| formula | symmetry | method | resistivity–mean free path product along the worst axis [×10⁻¹⁶ Ω m²] |
|---|---|---|---|
| La₆Pd₂N | P2₁/c | r²SCAN | 39.1 |